DFT results

With r2SCAN meta-GGA, we obtain for the (113) surface plane of RhMg2Ce [Cmcm] a vacuum work function of 2.98 eV.
Calculations on the (11-21) surface plane of Ir2MoTi3 [P-3m1] with r2SCAN meta-GGA yield a vacuum work function of 3.89 eV.
Calculations on the (102) surface plane of Ga3AuSc4 [P4/mmm] with r2SCAN+rVV10 yield a vacuum work function of 3.75 eV.
Calculations on the (100) surface plane of Ga3CuEr3 [C2/m] with r2SCAN meta-GGA yield a vacuum work function of 2.72 eV.